DFT results

| Compound | Symmetry | Case | Theory | Remark | E_f [eV] |
|---|---|---|---|---|---|
| InY4S2 | P2_1/m | neutral sulfur interstitial (S_i), 28-atom cell, chemical potentials of the pure elements | SevenNet-0 (machine-learned potential) | - | -2.9 |
| AuPt8 | I4/mmm | neutral gold-on-platinum antisite (Au_Pt) (next to 1 Au and 11 Pt), Pt-rich limit, 27-atom supercell | AM05 | doubtful: it includes the strain energy of another functional's geometry | -0.3 |